Simulation summary

GGA-PBEsol run on cubic Rb4MoS4 (space group P-43m) finished: lowest optical phonon frequency at Γ (imaginary shown as negative) = 33.53 1/cm
vdW-DF3-opt2 run on triclinic C6H14N4O4S2 (space group P-1), P = 1 GPa finished: calculated minimum direct energy gap = 2.377 eV
r2SCAN+D3(BJ) run on CBrN (space group Imm2) finished: electron effective mass m* = 0.76 m_0
GGA-PBEsol run on Cr4PtPdNi2 (space group Cmmm), at 10 GPa finished: B_0 = 300 GPa
LAK run on orthorhombic TaVO5 (space group Pmc2_1), under biaxial strain of +1.5% in the (001) plane finished: electron effective mass m* = 1.78 m_0
GGA-PBEsol run on trigonal Fe2Si (space group P-3m1), under biaxial strain of +0.5% in the (0001) plane finished: density of electronic states g(E) within roughly 0.2 eV on either side of the Fermi level = 0.587 states/eV per atom, spin polarization around the Fermi energy = 51.37 %, largest on-site spin moment = 2.527 Bohr magnetons, MAE per atom (> 0 for easy axis) = -0.044 meV/atom, E_MCA/V (easy axis positive) = -0.669 MJ/m³, element-resolved orbital moment for the most magnetic element = 0.014 Bohr magnetons
HSE06 hybrid DFT run on hexagonal Ir3GaGe2 (space group P6/mmm) finished: density of electronic states g(E) within roughly 0.2 eV on either side of the Fermi level = 0.292 states/eV per atom
HISS run on orthorhombic Ag2CoGeSe4 (space group Pmn2_1), ↑↓↑↓ spin order finished: magnetization M = 0.00 μB per atom
HSE06 hybrid DFT run on cubic TiNiSn (space group F-43m), in the unit cell of ZrNiSn finished: calculated minimum direct energy gap = 1.416 eV, largest on-site spin moment = 0.000 Bohr magnetons
HSE06 hybrid DFT run on triclinic Ca2LaRuO6 (space group P-1) (remark: doubtful) finished: mean atomic volume = 13.8 A^3/atom
HSE06 hybrid DFT run on tetragonal P3Cl14Br (space group I4/m), -1% [110] uniaxial strain (remark: doubtful) finished: hole effective mass (harmonic mean over directions) = 6.198 m_0
HSE06 hybrid DFT run on hexagonal ZrNi2Sb (space group P6_3/mmc) finished: formation energy per atom = -0.68 eV/atom
PET-OMat-S (machine-learned potential) run on orthorhombic TiMn2B4 (space group Immm) finished: lowest optical phonon frequency at Γ (imaginary shown as negative) = 210.8 1/cm
r2SCAN meta-GGA run on tetragonal UIrGa5 (space group P4/mmm), +1.5% [100] uniaxial strain finished: lowest optical phonon frequency at Γ (imaginary shown as negative) = 97.47 1/cm
DFT-LDA run on orthorhombic OsF2I2 (space group Cmmm) finished: magnetization M = 0.00 μB per atom
DFT-LDA run on rhombohedral BaZrNi2Sb2 (space group R3m) finished: formation energy per atom = -0.62 eV/atom
optB86b-vdW+SOC run on Sr2LuRuO6 (space group P4/mmm) (remark: not the ground state) finished: magnetization M = 0.25 μB per atom
DFT-LDA run on tetragonal Ti6MnCo (space group I4/mmm) (remark: doubtful: it includes the strain energy of another functional's geometry) finished: formation energy per atom = -0.17 eV/atom
GGA-PBEsol run on tetragonal LuFeNO (space group P4/mmm), magnetic configuration: parallel finished: calculated E_g = 0.00 eV
GGA-PBEsol run on monoclinic Cs2RbKCd4Sb4 (space group C2/m) finished: mean atomic volume = 37.1 A^3/atom
mBJ+SOC run on TlSrF3 (space group Pm-3m), on the lattice of TlYbF3 finished: calculated minimum direct energy gap = 5.705 eV
MS-B86bl run on A15 V3Au (space group Pm-3n), uniaxially strained by +2% along [110], zero transverse strain finished: calculated E_g = 0.00 eV [lab value: unstrained V3Au (A15, Pm-3n): band gap = 0 eV (a metal, no gap)]
GLLB-SC run on rhombohedral CdCN2 (space group R-3m) (remark: doubtful) finished: hole effective mass (harmonic mean over directions) = 0.768 m_0
BEEF-vdW run on CuAl8 (space group I4/mmm) finished: mean atomic volume = 15.8 A^3/atom
r2SCAN+D3(BJ) run on monoclinic Cu4Sb4Se3STe4 (space group Pm) finished: lattice parameter a = 7.138 Å, b-axis lattice constant = 4.135 Å, unit-cell parameter c = 13.80 Å, theoretical density = 6.297 g cm⁻³, mean nearest-neighbour distance = 2.651 Å, lattice angle β of the conventional cell = 100.2 °
r2SCAN+D3(BJ)-ATM run on C10H5ClO3 (space group P-1), at 4 GPa finished: calculated E_g = 2.39 eV
r2SCAN meta-GGA run on Ti5W4 (space group P-3m1) (remark: doubtful: it includes the strain energy of another functional's geometry) finished: formation energy per atom = 0.07 eV/atom
DFT-LDA run on tetragonal Ni3Zn (space group I4/mmm) (remark: doubtful: it includes the strain energy of another functional's geometry) finished: formation energy per atom = -0.14 eV/atom
AM05 run on hexagonal Pd2Sn (space group P6_3/mmc) finished: density of electronic states g(E) within roughly 0.2 eV on either side of the Fermi level = 0.413 states/eV per atom
PBEsol+D3(BJ) run on RbMg4As3 (space group P4/mmm), on the lattice of RbMg4Sb3 finished: hole effective mass (harmonic mean over directions) = 0.760 m_0
HSE06 hybrid DFT run on orthorhombic Hg2AgSb (space group Amm2) finished: calculated E_g = 0.00 eV
M11-L run on Ti2MoSi2 (space group P4/mbm) finished: calculated E_g = 0.00 eV